rVV10 gives triclinic C$_{11}$H$_{24}$Cl$_6$Tl$_2$Te$_2$ (space group P$\bar{1}$) an average volume per atom of 13.5 A^3/atom.